Within an optimally tuned hybrid (PBE-based), Ga2GeI8 (C2/m, No. 12) is found to have a tuned short-range exact-exchange mixing parameter of 45.6 % and a spatial spread of the Wannier orbital on which the hybrid functional is tuned of 2.35 Å². Within DFT (r2SCAN), NdNi4Ga6 (P-6m2, No. 187) is found to have an E_form of -0.47 eV per atom. Within DFT (r2SCAN), Sc6Sn2O (Fm-3m, No. 225) is found to have an E_form of -1.12 eV per atom. Within DFT (r2SCAN), the (310) surface plane of Cu8Mg4Ge4NTe15 (Cm, No. 8) is found to have a surface energy γ of 0.39 J m-2. Within DFT (r2SCAN), ordered Mg0.75Cd0.25O (Pmn21, No. 31) is found to have an E_form of -2.46 eV per atom. perovskite HoVO3 was studied in r2SCAN+U, where its ρ_calc equals 7.91 g/cm3. Sc5Bi4Te (I4/m) was studied in DFT-PBEsol, where its E_form equals -0.84 eV per atom. The (100) surface plane of chalcopyrite ZnSiSb2 was studied in DFT (r2SCAN), where its non-dissociative H2O adsorption energy with the r2SCAN functional equals -0.52 eV. Within HSE06 with spin-orbit coupling where it matters, at 300 K, InNbO4 (P2/c) is found to have a conduction-band DOS effective mass from HSE06 of 2.28 m_0. Within r2SCAN+rVV10, NiTiTe2 (Cmce, No. 64) is found to have a magnetization M of 0.00 μ_B/atom. Ca3Ni2O7 (Cmc21, No. 36) was studied in DFT (r2SCAN), where its equilibrium morphology flatness equals 1.481. Tm3UPt12 (P4/mmm, No. 123) was studied in DFT (r2SCAN) (remark: 4f moments left out; the magnetic order is undecided), where its magnetization M equals 0.10 μ_B/atom. Cd incorporated on the Ga sublattice in ordered Ga0.5Al0.5Sb (R3m, No. 160) was studied in a hydrogen-like model (on r2SCAN's band mass) (remark: a hydrogen-like estimate), where its acceptor level position above E_v equals 0.03 eV and its deepest defect level measured from the nearest band edge equals 0.03 eV. Within r2SCAN+rVV10, Sc2Fe3Ru (P63/mmc) is found to have an E_form of -0.25 eV per atom. Within r2SCAN+U+rVV10, without spin-orbit coupling, averaged at 300 K, over all directions, NdCrO3 (Pnma) is found to have an average effective mass of holes of 3.97 m_0. Vanadium incorporated on the Si sublattice in 8H-carborundum (P63mc, No. 186) was studied in the study of a defect (r2SCAN, along one configuration coordinate), where its defect emission linewidth (FWHM) at T = 300 K equals 0.41 eV and its Huang-Rhys factor of the defect equals 3.1. The (103) surface plane of Er2Al (Pnma, No. 62) was studied in DFT (r2SCAN), where its workfunction equals 3.26 eV. Within rev-vdW-DF2, YSbSe3 (R3m) is found to have an interlayer slip barrier per unit area of 2.76 meV/Å^2. α-manganese(II) orthogermanate was studied in r2SCAN+U, with HSE06's ε∞, where its highest phonon frequency at Γ with the non-analytical term correction equals 818 cm-1. Within r2SCAN+rVV10, BaP2 (P21/c, No. 14) is found to have a V/N of 26.6 Å3/atom. The (110) surface plane of Ir3Ge7 (Im-3m, No. 229) was studied in DFT (r2SCAN), where its surface energy γ equals 1.16 J m-2. Within DD-RSH-CAM with spin-orbit coupling, chalcopyrite silver thioaluminate is found to have a calculated band gap of 3.87 eV. Experiment gives AgAlS2 (I-42d) a band gap of 3.13 eV (chalcopyrite). Within DFT (r2SCAN), TmRuZn (Pnma, No. 62) is found to have an E_form of -0.38 eV per atom. Within derived from HSE06, and from the study of doping limits (r2SCAN+rVV10, against HSE06's band edges), zinc-blende cadmium monosulfide (F-43m, No. 216) is found to have an energy span from the hole-doping limit to the electron-doping limit of 3.09 eV.